MS0 gives ordered TaW2.5Mo0.5N4 [P1] a D(E) averaged from about 0.4 eV below to about 0.4 eV above EF of 0.432 states/eV per atom. AM05 predicts that the (110) surface of CaMgYZn [F-43m] (5.2 Å film) (remark: doubtful: it includes the strain energy of another functional's geometry) has a surface formation energy of 0.86 J/m^2.